With PBEsol, we obtain for tetragonal intermetallic NiIn₄Ag [P4/mmm] (biaxial ε∥ = +0.5%, (001) plane) a calculated VBM–CBM gap of 0.0 eV.
Calculations on Li4TiS4 [I-42m] with PET-OMAD-S (machine-learned potential) yield an elastic constant C44 of 9.06 GPa, a ν_VRH of 0.293, a polycrystalline longitudinal sound velocity of 4.709 km/s, a vt (polycrystal) of 2.546 km/s and a θD^el of 312.0 K.